{"compound": "dissociation of adsorbed CH₃C(O)₂CHC(CH₂)O into adsorbed CH₃C(O)₂CHC(CH)O and H on Ru(101̄5)", "method": "r2SCAN+rVV10//rev-vdW-DF2", "remark": "not checked against measurements", "reaction energy (each species adsorbed separately) [eV]": 0.45}
{"compound": "CN(ads) → C(ads) + N(ads) on Mo(111)", "method": "rev-vdW-DF2", "remark": "not checked against measurements", "reaction energy (each species adsorbed separately) [eV]": -0.18}
{"compound": "otherwise clean Si(001)-2×1, strained by +1.5% in its plane", "system": "reaction SiH2* → SiH* + H* (decomposition of an adsorbed fragment; the group's H moves to a surface Si atom that is bonded to its site) bridging neighbouring atoms of two dimers in one row (Si and Si), 2.44 nm² cell", "method": "r2SCAN+rVV10", "remark": "not checked against measurements; a bare dimer is flat rather than buckled in some state; a state with two lone dangling bonds may have a lower, spin-polarized form; on this stretched face a flat dimer may be lower", "reaction energy [eV]": 0.12}
{"compound": "amorphous SiO2", "system": "reaction Si-O + CH3OH → Si-OCH3 + H-O of one molecule with one Si-O bond, lowest found in a search over such bonds", "method": "r2SCAN+rVV10", "remark": "this method missed its lab check on reaction energies; a learned potential made the glass", "reaction energy (from the free gas and the empty glass, negative if favourable) [eV]": -1.03}